{"formula": "gaseous ZrCl4(py)", "case": "name: tetrachloro(pyridine)zirconium", "xc": "binary-encounter-Bethe (BEB) theory on G0W0 levels//ωB97X-D3(BJ)", "remark": "not checked against measurements", "electron-impact ionization rate constant (Maxwellian EEDF, Te = 2 eV) [m³/s]": 6.3e-16, "electron-impact ionization rate constant (Maxwellian EEDF, Te = 3 eV) [m³/s]": 5.9e-15, "electron-impact ionization rate constant (Maxwellian EEDF, Te = 5 eV) [m³/s]": 4.1e-14, "electron-impact ionization rate constant (Maxwellian EEDF, Te = 10 eV) [m³/s]": 2.2e-13}
{"formula": "gaseous CoCl2(PH3)", "case": "name: dichloro(phosphine)cobalt", "xc": "binary-encounter-Bethe (BEB) theory on G0W0 levels//ωB97X-D3(BJ)", "remark": "not checked against measurements", "electron-impact ionization rate constant (Maxwellian EEDF, Te = 2 eV) [m³/s]": 3.4e-16, "electron-impact ionization rate constant (Maxwellian EEDF, Te = 3 eV) [m³/s]": 2.9e-15, "electron-impact ionization rate constant (Maxwellian EEDF, Te = 5 eV) [m³/s]": 1.9e-14, "electron-impact ionization rate constant (Maxwellian EEDF, Te = 10 eV) [m³/s]": 1e-13}
{"formula": "gaseous SbCl2(OiPr)", "case": "name: dichloro(isopropoxo)antimony", "xc": "binary-encounter-Bethe (BEB) theory on G0W0 levels//ωB97X-D3(BJ)", "remark": "not checked against measurements", "electron-impact ionization rate constant (Maxwellian EEDF, Te = 2 eV) [m³/s]": 4e-16, "electron-impact ionization rate constant (Maxwellian EEDF, Te = 3 eV) [m³/s]": 3.8e-15, "electron-impact ionization rate constant (Maxwellian EEDF, Te = 5 eV) [m³/s]": 2.7e-14, "electron-impact ionization rate constant (Maxwellian EEDF, Te = 10 eV) [m³/s]": 1.5e-13}
{"formula": "gaseous Ru(CO)4(N2)", "case": "name: tetracarbonyl(dinitrogen)ruthenium", "xc": "binary-encounter-Bethe (BEB) theory on G0W0 levels//ωB97X-D3(BJ)", "remark": "not checked against measurements", "electron-impact ionization rate constant (Maxwellian EEDF, Te = 2 eV) [m³/s]": 6.9e-16, "electron-impact ionization rate constant (Maxwellian EEDF, Te = 3 eV) [m³/s]": 4.4e-15, "electron-impact ionization rate constant (Maxwellian EEDF, Te = 5 eV) [m³/s]": 2.5e-14, "electron-impact ionization rate constant (Maxwellian EEDF, Te = 10 eV) [m³/s]": 1.3e-13}
{"formula": "gaseous CuF(hfac)", "case": "name: fluoro(hexafluoroacetylacetonato)copper", "xc": "binary-encounter-Bethe (BEB) theory on G0W0 levels//ωB97X-D3(BJ)", "remark": "not checked against measurements", "electron-impact ionization rate constant (Maxwellian EEDF, Te = 2 eV) [m³/s]": 1.2e-16, "electron-impact ionization rate constant (Maxwellian EEDF, Te = 3 eV) [m³/s]": 1.4e-15, "electron-impact ionization rate constant (Maxwellian EEDF, Te = 5 eV) [m³/s]": 1.3e-14, "electron-impact ionization rate constant (Maxwellian EEDF, Te = 10 eV) [m³/s]": 9.1e-14}
{"formula": "gaseous AlH(NMe2)2", "case": "name: bis(dimethylamido)hydridoaluminium", "xc": "binary-encounter-Bethe (BEB) theory on G0W0 levels//ωB97X-D3(BJ)", "remark": "not checked against measurements", "electron-impact ionization rate constant (Maxwellian EEDF, Te = 2 eV) [m³/s]": 7.1e-16, "electron-impact ionization rate constant (Maxwellian EEDF, Te = 3 eV) [m³/s]": 5e-15, "electron-impact ionization rate constant (Maxwellian EEDF, Te = 5 eV) [m³/s]": 3e-14, "electron-impact ionization rate constant (Maxwellian EEDF, Te = 10 eV) [m³/s]": 1.5e-13}
{"formula": "gaseous SiF(NMe2)3", "case": "name: tris(dimethylamino)fluorosilane", "xc": "binary-encounter-Bethe (BEB) theory on G0W0 levels//ωB97X-D3(BJ)", "remark": "not checked against measurements", "electron-impact ionization rate constant (Maxwellian EEDF, Te = 2 eV) [m³/s]": 8.3e-16, "electron-impact ionization rate constant (Maxwellian EEDF, Te = 3 eV) [m³/s]": 6e-15, "electron-impact ionization rate constant (Maxwellian EEDF, Te = 5 eV) [m³/s]": 3.7e-14, "electron-impact ionization rate constant (Maxwellian EEDF, Te = 10 eV) [m³/s]": 2e-13}
{"formula": "gaseous GeH2(CF3)", "case": "name: dihydrido(trifluoromethyl)germanium", "xc": "binary-encounter-Bethe (BEB) theory on G0W0 levels//ωB97X-D3(BJ)", "remark": "not checked against measurements", "electron-impact ionization rate constant (Maxwellian EEDF, Te = 2 eV) [m³/s]": 1.6e-16, "electron-impact ionization rate constant (Maxwellian EEDF, Te = 3 eV) [m³/s]": 1.3e-15, "electron-impact ionization rate constant (Maxwellian EEDF, Te = 5 eV) [m³/s]": 9e-15, "electron-impact ionization rate constant (Maxwellian EEDF, Te = 10 eV) [m³/s]": 5.2e-14}
{"formula": "gaseous Ga(OH)3", "case": "name: trihydroxogallium", "xc": "binary-encounter-Bethe (BEB) theory on G0W0 levels//ωB97X-D3(BJ)", "remark": "not checked against measurements", "electron-impact ionization rate constant (Maxwellian EEDF, Te = 2 eV) [m³/s]": 9.4e-17, "electron-impact ionization rate constant (Maxwellian EEDF, Te = 3 eV) [m³/s]": 1e-15, "electron-impact ionization rate constant (Maxwellian EEDF, Te = 5 eV) [m³/s]": 8.2e-15, "electron-impact ionization rate constant (Maxwellian EEDF, Te = 10 eV) [m³/s]": 4.9e-14}
{"formula": "gaseous AlH3(NMe3)", "case": "name: trihydrido(trimethylamine)aluminium", "xc": "binary-encounter-Bethe (BEB) theory on G0W0 levels//ωB97X-D3(BJ)", "remark": "not checked against measurements", "electron-impact ionization rate constant (Maxwellian EEDF, Te = 2 eV) [m³/s]": 4.3e-16, "electron-impact ionization rate constant (Maxwellian EEDF, Te = 3 eV) [m³/s]": 3.5e-15, "electron-impact ionization rate constant (Maxwellian EEDF, Te = 5 eV) [m³/s]": 2.2e-14, "electron-impact ionization rate constant (Maxwellian EEDF, Te = 10 eV) [m³/s]": 1.1e-13}
{"formula": "gaseous CI3", "case": "name: triiodomethyl radical", "xc": "binary-encounter-Bethe (BEB) theory on G0W0 levels//ωB97X-D3(BJ)", "remark": "not checked against measurements", "electron-impact ionization rate constant (Maxwellian EEDF, Te = 2 eV) [m³/s]": 1.2e-15, "electron-impact ionization rate constant (Maxwellian EEDF, Te = 3 eV) [m³/s]": 7.8e-15, "electron-impact ionization rate constant (Maxwellian EEDF, Te = 5 eV) [m³/s]": 4.1e-14, "electron-impact ionization rate constant (Maxwellian EEDF, Te = 10 eV) [m³/s]": 1.7e-13}
{"formula": "gaseous AlMe3(CO)", "case": "name: carbonyltrimethylaluminium", "xc": "binary-encounter-Bethe (BEB) theory on G0W0 levels//ωB97X-D3(BJ)", "remark": "not checked against measurements", "electron-impact ionization rate constant (Maxwellian EEDF, Te = 2 eV) [m³/s]": 4e-16, "electron-impact ionization rate constant (Maxwellian EEDF, Te = 3 eV) [m³/s]": 3.3e-15, "electron-impact ionization rate constant (Maxwellian EEDF, Te = 5 eV) [m³/s]": 2.2e-14, "electron-impact ionization rate constant (Maxwellian EEDF, Te = 10 eV) [m³/s]": 1.1e-13}
{"formula": "gaseous Mo(C2Me2)(CO)4", "case": "name: (2-butyne)tetracarbonylmolybdenum", "xc": "binary-encounter-Bethe (BEB) theory on G0W0 levels//ωB97X-D3(BJ)", "remark": "not checked against measurements", "electron-impact ionization rate constant (Maxwellian EEDF, Te = 2 eV) [m³/s]": 1.3e-15, "electron-impact ionization rate constant (Maxwellian EEDF, Te = 3 eV) [m³/s]": 7.6e-15, "electron-impact ionization rate constant (Maxwellian EEDF, Te = 5 eV) [m³/s]": 4.1e-14, "electron-impact ionization rate constant (Maxwellian EEDF, Te = 10 eV) [m³/s]": 2e-13}
{"formula": "gaseous Mo(C2H4)(CO)2", "case": "name: dicarbonyl(ethylene)molybdenum", "xc": "binary-encounter-Bethe (BEB) theory on G0W0 levels//ωB97X-D3(BJ)", "remark": "not checked against measurements", "electron-impact ionization rate constant (Maxwellian EEDF, Te = 2 eV) [m³/s]": 1.4e-15, "electron-impact ionization rate constant (Maxwellian EEDF, Te = 3 eV) [m³/s]": 7.6e-15, "electron-impact ionization rate constant (Maxwellian EEDF, Te = 5 eV) [m³/s]": 3.6e-14, "electron-impact ionization rate constant (Maxwellian EEDF, Te = 10 eV) [m³/s]": 1.5e-13}
{"formula": "gaseous Fe(CO)2(NO)", "case": "name: dicarbonyl(nitrosyl)iron", "xc": "binary-encounter-Bethe (BEB) theory on G0W0 levels//ωB97X-D3(BJ)", "remark": "not checked against measurements; spin-contaminated", "electron-impact ionization rate constant (Maxwellian EEDF, Te = 2 eV) [m³/s]": 5e-16, "electron-impact ionization rate constant (Maxwellian EEDF, Te = 3 eV) [m³/s]": 3e-15, "electron-impact ionization rate constant (Maxwellian EEDF, Te = 5 eV) [m³/s]": 1.6e-14, "electron-impact ionization rate constant (Maxwellian EEDF, Te = 10 eV) [m³/s]": 8.2e-14}
{"formula": "gaseous C6H5Cl", "case": "name: chlorobenzene", "xc": "binary-encounter-Bethe (BEB) theory on G0W0 levels//ωB97X-D3(BJ)", "remark": "not checked against measurements", "electron-impact ionization rate constant (Maxwellian EEDF, Te = 2 eV) [m³/s]": 4.9e-16, "electron-impact ionization rate constant (Maxwellian EEDF, Te = 3 eV) [m³/s]": 3.8e-15, "electron-impact ionization rate constant (Maxwellian EEDF, Te = 5 eV) [m³/s]": 2.4e-14, "electron-impact ionization rate constant (Maxwellian EEDF, Te = 10 eV) [m³/s]": 1.2e-13}
{"formula": "gaseous Pt(MeCp)", "case": "name: (methylcyclopentadienyl)platinum", "xc": "binary-encounter-Bethe (BEB) theory on G0W0 levels//ωB97X-D3(BJ)", "remark": "not checked against measurements", "electron-impact ionization rate constant (Maxwellian EEDF, Te = 2 eV) [m³/s]": 2.1e-15, "electron-impact ionization rate constant (Maxwellian EEDF, Te = 3 eV) [m³/s]": 1.1e-14, "electron-impact ionization rate constant (Maxwellian EEDF, Te = 5 eV) [m³/s]": 5.2e-14, "electron-impact ionization rate constant (Maxwellian EEDF, Te = 10 eV) [m³/s]": 2.1e-13}
{"formula": "gaseous P(OH)3", "case": "name: trihydroxyphosphine", "xc": "binary-encounter-Bethe (BEB) theory on G0W0 levels//ωB97X-D3(BJ)", "remark": "not checked against measurements", "electron-impact ionization rate constant (Maxwellian EEDF, Te = 2 eV) [m³/s]": 1.5e-16, "electron-impact ionization rate constant (Maxwellian EEDF, Te = 3 eV) [m³/s]": 1.3e-15, "electron-impact ionization rate constant (Maxwellian EEDF, Te = 5 eV) [m³/s]": 9.5e-15, "electron-impact ionization rate constant (Maxwellian EEDF, Te = 10 eV) [m³/s]": 5.4e-14}
{"formula": "gaseous TaCl4(NH2)", "case": "name: amidotetrachlorotantalum", "xc": "binary-encounter-Bethe (BEB) theory on G0W0 levels//ωB97X-D3(BJ)", "remark": "not checked against measurements", "electron-impact ionization rate constant (Maxwellian EEDF, Te = 2 eV) [m³/s]": 3.7e-16, "electron-impact ionization rate constant (Maxwellian EEDF, Te = 3 eV) [m³/s]": 3.7e-15, "electron-impact ionization rate constant (Maxwellian EEDF, Te = 5 eV) [m³/s]": 2.7e-14, "electron-impact ionization rate constant (Maxwellian EEDF, Te = 10 eV) [m³/s]": 1.5e-13}
{"formula": "gaseous PbCl", "case": "name: lead monochloride", "xc": "binary-encounter-Bethe (BEB) theory on G0W0 levels//ωB97X-D3(BJ)", "remark": "not checked against measurements; too low, as an outer core shell is left out", "electron-impact ionization rate constant (Maxwellian EEDF, Te = 2 eV) [m³/s]": 1e-15, "electron-impact ionization rate constant (Maxwellian EEDF, Te = 3 eV) [m³/s]": 5.1e-15, "electron-impact ionization rate constant (Maxwellian EEDF, Te = 5 eV) [m³/s]": 2.3e-14, "electron-impact ionization rate constant (Maxwellian EEDF, Te = 10 eV) [m³/s]": 8.6e-14}
{"formula": "gaseous Ti(NHMe)(NMe2)3", "case": "name: tris(dimethylamido)(methylamido)titanium", "xc": "binary-encounter-Bethe (BEB) theory on Hartree-Fock orbitals with an ωB97M-V threshold", "remark": "not checked against measurements", "electron-impact ionization rate constant (Maxwellian EEDF, Te = 2 eV) [m³/s]": 1.1e-15, "electron-impact ionization rate constant (Maxwellian EEDF, Te = 3 eV) [m³/s]": 7.3e-15, "electron-impact ionization rate constant (Maxwellian EEDF, Te = 5 eV) [m³/s]": 4.3e-14, "electron-impact ionization rate constant (Maxwellian EEDF, Te = 10 eV) [m³/s]": 2.2e-13}
{"formula": "gaseous (CH2SiH3)2", "case": "name: 1,4-disilabutane", "xc": "binary-encounter-Bethe (BEB) theory on G0W0 levels//ωB97X-D3(BJ)", "remark": "not checked against measurements", "electron-impact ionization rate constant (Maxwellian EEDF, Te = 2 eV) [m³/s]": 2.8e-16, "electron-impact ionization rate constant (Maxwellian EEDF, Te = 3 eV) [m³/s]": 2.7e-15, "electron-impact ionization rate constant (Maxwellian EEDF, Te = 5 eV) [m³/s]": 2e-14, "electron-impact ionization rate constant (Maxwellian EEDF, Te = 10 eV) [m³/s]": 1.1e-13}
{"formula": "gaseous SeH(NHtBu)", "case": "name: (tert-butylamido)hydridoselenium", "xc": "binary-encounter-Bethe (BEB) theory on G0W0 levels//ωB97X-D3(BJ)", "remark": "not checked against measurements", "electron-impact ionization rate constant (Maxwellian EEDF, Te = 2 eV) [m³/s]": 6.2e-16, "electron-impact ionization rate constant (Maxwellian EEDF, Te = 3 eV) [m³/s]": 4.6e-15, "electron-impact ionization rate constant (Maxwellian EEDF, Te = 5 eV) [m³/s]": 2.8e-14, "electron-impact ionization rate constant (Maxwellian EEDF, Te = 10 eV) [m³/s]": 1.4e-13}
{"formula": "gaseous NbF5(py)", "case": "name: pentafluoro(pyridine)niobium", "xc": "binary-encounter-Bethe (BEB) theory on Hartree-Fock orbitals with an ωB97M-V threshold", "remark": "not checked against measurements", "electron-impact ionization rate constant (Maxwellian EEDF, Te = 2 eV) [m³/s]": 1.4e-16, "electron-impact ionization rate constant (Maxwellian EEDF, Te = 3 eV) [m³/s]": 1.4e-15, "electron-impact ionization rate constant (Maxwellian EEDF, Te = 5 eV) [m³/s]": 1.2e-14, "electron-impact ionization rate constant (Maxwellian EEDF, Te = 10 eV) [m³/s]": 8.4e-14}
{"formula": "gaseous Ge(NHMe)4", "case": "name: tetrakis(methylamino)germane", "xc": "binary-encounter-Bethe (BEB) theory on G0W0 levels//ωB97X-D3(BJ)", "remark": "not checked against measurements", "electron-impact ionization rate constant (Maxwellian EEDF, Te = 2 eV) [m³/s]": 9.3e-16, "electron-impact ionization rate constant (Maxwellian EEDF, Te = 3 eV) [m³/s]": 6.5e-15, "electron-impact ionization rate constant (Maxwellian EEDF, Te = 5 eV) [m³/s]": 3.8e-14, "electron-impact ionization rate constant (Maxwellian EEDF, Te = 10 eV) [m³/s]": 1.9e-13}
{"formula": "gaseous TaO", "case": "name: tantalum monoxide", "xc": "binary-encounter-Bethe (BEB) theory on G0W0 levels//ωB97X-D3(BJ)", "remark": "not checked against measurements", "electron-impact ionization rate constant (Maxwellian EEDF, Te = 2 eV) [m³/s]": 8.6e-16, "electron-impact ionization rate constant (Maxwellian EEDF, Te = 3 eV) [m³/s]": 4.5e-15, "electron-impact ionization rate constant (Maxwellian EEDF, Te = 5 eV) [m³/s]": 2e-14, "electron-impact ionization rate constant (Maxwellian EEDF, Te = 10 eV) [m³/s]": 7.4e-14}
{"formula": "gaseous HfCl3(NMe2)", "case": "name: trichloro(dimethylamido)hafnium", "xc": "binary-encounter-Bethe (BEB) theory on G0W0 levels//ωB97X-D3(BJ)", "remark": "not checked against measurements", "electron-impact ionization rate constant (Maxwellian EEDF, Te = 2 eV) [m³/s]": 4.5e-16, "electron-impact ionization rate constant (Maxwellian EEDF, Te = 3 eV) [m³/s]": 4.1e-15, "electron-impact ionization rate constant (Maxwellian EEDF, Te = 5 eV) [m³/s]": 2.9e-14, "electron-impact ionization rate constant (Maxwellian EEDF, Te = 10 eV) [m³/s]": 1.6e-13}
{"formula": "gaseous SF", "case": "name: sulfur monofluoride", "xc": "binary-encounter-Bethe (BEB) theory on G0W0 levels//ωB97X-D3(BJ)", "remark": "not checked against measurements", "electron-impact ionization rate constant (Maxwellian EEDF, Te = 2 eV) [m³/s]": 1.1e-16, "electron-impact ionization rate constant (Maxwellian EEDF, Te = 3 eV) [m³/s]": 8.7e-16, "electron-impact ionization rate constant (Maxwellian EEDF, Te = 5 eV) [m³/s]": 5.6e-15, "electron-impact ionization rate constant (Maxwellian EEDF, Te = 10 eV) [m³/s]": 2.9e-14}
{"formula": "gaseous C6H5Br", "case": "name: bromobenzene", "xc": "binary-encounter-Bethe (BEB) theory on G0W0 levels//ωB97X-D3(BJ)", "remark": "not checked against measurements", "electron-impact ionization rate constant (Maxwellian EEDF, Te = 2 eV) [m³/s]": 6e-16, "electron-impact ionization rate constant (Maxwellian EEDF, Te = 3 eV) [m³/s]": 4.5e-15, "electron-impact ionization rate constant (Maxwellian EEDF, Te = 5 eV) [m³/s]": 2.7e-14, "electron-impact ionization rate constant (Maxwellian EEDF, Te = 10 eV) [m³/s]": 1.3e-13}
{"formula": "gaseous In(OiPr)3", "case": "name: triisopropoxoindium", "xc": "binary-encounter-Bethe (BEB) theory on G0W0 levels//ωB97X-D3(BJ)", "remark": "not checked against measurements", "electron-impact ionization rate constant (Maxwellian EEDF, Te = 2 eV) [m³/s]": 6.8e-16, "electron-impact ionization rate constant (Maxwellian EEDF, Te = 3 eV) [m³/s]": 6e-15, "electron-impact ionization rate constant (Maxwellian EEDF, Te = 5 eV) [m³/s]": 4.2e-14, "electron-impact ionization rate constant (Maxwellian EEDF, Te = 10 eV) [m³/s]": 2.3e-13}
{"formula": "gaseous In(NCO)3", "case": "name: tris(isocyanato)indium", "xc": "binary-encounter-Bethe (BEB) theory on G0W0 levels//ωB97X-D3(BJ)", "remark": "not checked against measurements", "electron-impact ionization rate constant (Maxwellian EEDF, Te = 2 eV) [m³/s]": 1.9e-16, "electron-impact ionization rate constant (Maxwellian EEDF, Te = 3 eV) [m³/s]": 1.9e-15, "electron-impact ionization rate constant (Maxwellian EEDF, Te = 5 eV) [m³/s]": 1.5e-14, "electron-impact ionization rate constant (Maxwellian EEDF, Te = 10 eV) [m³/s]": 9.3e-14}
{"formula": "gaseous TiCl3(OSiMe3)", "case": "name: trichloro(trimethylsiloxo)titanium", "xc": "binary-encounter-Bethe (BEB) theory on G0W0 levels//ωB97X-D3(BJ)", "remark": "not checked against measurements", "electron-impact ionization rate constant (Maxwellian EEDF, Te = 2 eV) [m³/s]": 4.2e-16, "electron-impact ionization rate constant (Maxwellian EEDF, Te = 3 eV) [m³/s]": 4.4e-15, "electron-impact ionization rate constant (Maxwellian EEDF, Te = 5 eV) [m³/s]": 3.3e-14, "electron-impact ionization rate constant (Maxwellian EEDF, Te = 10 eV) [m³/s]": 1.9e-13}